{"formula": "Sr2Ni2Si5Ge", "sg": "Amm2", "xc": "DFT (LDA)", "remark": "doubtful: it includes the strain energy of another functional's geometry", "E_form [eV atom⁻¹]": -0.55}